Calculated properties

When Al3Ge2IrY3 (P-62m, no. 189) is calculated with r²SCAN, the elastic modulus c11 is 171 GPa, the elastic modulus c12 is 53.8 GPa, the elastic modulus c13 is 66.6 GPa, the elastic modulus c33 is 217 GPa and the elastic modulus c44 is 101 GPa.
When Bi2O2(C4O4) (C2/m) is calculated with r²SCAN+rVV10, the elastic modulus c46 is 13.3 GPa.
When As2MnSe4 (C2/m, no. 12) is calculated with r²SCAN+rVV10, the elastic modulus c11 is 58.8 GPa, the elastic modulus c12 is 33.2 GPa, the elastic modulus c13 is 7.9 GPa, the elastic modulus c22 is 97.0 GPa, the elastic modulus c23 is 13.6 GPa and the elastic modulus c33 is 35.2 GPa.
We ran r²SCAN on GaNb6Ti (Amm2, no. 38) and found that its elastic modulus c11 is 227 GPa, its elastic modulus c12 is 133 GPa, its elastic modulus c13 is 135 GPa, its elastic modulus c22 is 192 GPa, its elastic modulus c23 is 146 GPa and its elastic modulus c33 is 188 GPa.
We ran r²SCAN on AgMg5O6 (C2/m, no. 12) and found that its elastic modulus c11 is 270 GPa, its elastic modulus c12 is 92.0 GPa, its elastic modulus c13 is 84.4 GPa, its elastic modulus c22 is 340 GPa, its elastic modulus c23 is 80.0 GPa and its elastic modulus c33 is 312 GPa.
When Ca7N2Si3 (P2/m, no. 10) is calculated with r²SCAN, the elastic modulus c44 is 38.0 GPa, the elastic modulus c55 is 45.4 GPa, the elastic modulus c66 is 39.4 GPa, the elastic modulus c15 is -6.7 GPa, the elastic modulus c25 is 7.2 GPa and the elastic modulus c35 is 2.9 GPa.
We ran r²SCAN on Cu2ZrSe3 (C2/m) and found that its elastic modulus c46 is 1.9 GPa.
When Ba2NiAuN (P4/mmm) is calculated with r²SCAN, the elastic modulus c11 is 103 GPa, the elastic modulus c12 is 32.4 GPa, the elastic modulus c13 is 29.4 GPa, the elastic modulus c33 is 195 GPa, the elastic modulus c44 is 20.1 GPa and the elastic modulus c66 is 20.4 GPa.
We ran r²SCAN on AsCa2Pd6 (R-3m, no. 166) and found that its elastic modulus c11 is 154 GPa, its elastic modulus c12 is 79.1 GPa, its elastic modulus c13 is 106 GPa, its elastic modulus c33 is 157 GPa, its elastic modulus c44 is 36.3 GPa and its elastic modulus c14 is -4.0 GPa.
When Ga5Ni2Zr (I4/mmm, no. 139) is calculated with r²SCAN, the elastic modulus c11 is 224 GPa, the elastic modulus c12 is 62.5 GPa, the elastic modulus c13 is 87.4 GPa, the elastic modulus c33 is 215 GPa, the elastic modulus c44 is 78.0 GPa and the elastic modulus c66 is 66.7 GPa.
We ran r²SCAN+rVV10 on C12H12N2Te2 (P-1) and found that its elastic modulus c24 is 0.4 GPa, its elastic modulus c25 is -0.1 GPa, its elastic modulus c26 is 0.6 GPa, its elastic modulus c34 is 1.4 GPa, its elastic modulus c35 is -0.1 GPa and its elastic modulus c36 is -1.5 GPa.
When Ba2Fe2Si2C (C2/m) is calculated with r²SCAN, the elastic modulus c44 is 20.8 GPa, the elastic modulus c55 is 28.6 GPa, the elastic modulus c66 is 32.0 GPa, the elastic modulus c15 is -10.4 GPa, the elastic modulus c25 is 5.2 GPa and the elastic modulus c35 is -9.3 GPa.
When BaMn3O6 (C2/m, no. 12) is calculated with r²SCAN+U, the elastic modulus c44 is 91.8 GPa, the elastic modulus c55 is 38.7 GPa, the elastic modulus c66 is 73.3 GPa, the elastic modulus c15 is 10.7 GPa, the elastic modulus c25 is 1.9 GPa and the elastic modulus c35 is -22.0 GPa.
We ran r²SCAN on La4Rh7Sb6 (Im-3m, no. 229) and found that its elastic modulus c11 is 159 GPa, its elastic modulus c12 is 89.6 GPa and its elastic modulus c44 is 58.6 GPa.
When C12H6MnN2O4 (C2/c, no. 15) is calculated with r²SCAN+rVV10, the elastic modulus c11 is 54.2 GPa, the elastic modulus c12 is 37.6 GPa, the elastic modulus c13 is 6.4 GPa, the elastic modulus c22 is 108 GPa, the elastic modulus c23 is 16.2 GPa and the elastic modulus c33 is 14.9 GPa.
We ran r²SCAN on CuS2Sc (C2/m, no. 12) and found that its elastic modulus c44 is 37.4 GPa, its elastic modulus c55 is 37.9 GPa, its elastic modulus c66 is 42.6 GPa, its elastic modulus c15 is 8.1 GPa, its elastic modulus c25 is -4.1 GPa and its elastic modulus c35 is -5.3 GPa.
We ran r²SCAN on Cu2PdSe4Sn (I-42m, no. 121) (remark: elastically unstable) and found that its elastic modulus c11 is 61.6 GPa, its elastic modulus c12 is 73.5 GPa, its elastic modulus c13 is 59.8 GPa, its elastic modulus c33 is 87.5 GPa, its elastic modulus c44 is 9.6 GPa and its elastic modulus c66 is 25.7 GPa.
When HoAuAl (Pnma) is calculated with r²SCAN, the elastic modulus c44 is 73.4 GPa, the elastic modulus c55 is 42.4 GPa and the elastic modulus c66 is 47.4 GPa.
When Nb6Co16Si7 (Fm-3m) is calculated with r²SCAN, the elastic modulus c11 is 411 GPa, the elastic modulus c12 is 139 GPa and the elastic modulus c44 is 132 GPa.
When BiCLa4Sb (Cmcm, no. 63) is calculated with r²SCAN+rVV10, the elastic modulus c11 is 92.2 GPa, the elastic modulus c12 is 49.6 GPa, the elastic modulus c13 is 22.6 GPa, the elastic modulus c22 is 89.5 GPa, the elastic modulus c23 is 48.7 GPa and the elastic modulus c33 is 96.2 GPa.
When Ca3MoN4 (Pmn21, no. 31) is calculated with r²SCAN, the elastic modulus c11 is 145 GPa, the elastic modulus c12 is 102 GPa, the elastic modulus c13 is 68.6 GPa, the elastic modulus c22 is 148 GPa, the elastic modulus c23 is 66.2 GPa and the elastic modulus c33 is 86.5 GPa.
When YAlS3 (R-3) is calculated with r²SCAN, the elastic modulus c11 is 140 GPa, the elastic modulus c12 is 73.0 GPa, the elastic modulus c13 is 57.0 GPa, the elastic modulus c33 is 136 GPa, the elastic modulus c44 is 43.7 GPa and the elastic modulus c14 is -1.2 GPa.
We ran r²SCAN+rVV10 on Ag2HgSe3SnTe (Cm, no. 8) and found that its elastic modulus c46 is -0.2 GPa.
When C4H5LiO6 (P21, no. 4) is calculated with r²SCAN+rVV10, the elastic modulus c11 is 39.0 GPa, the elastic modulus c12 is 19.3 GPa, the elastic modulus c13 is 23.6 GPa, the elastic modulus c22 is 33.6 GPa, the elastic modulus c23 is 14.7 GPa and the elastic modulus c33 is 76.7 GPa.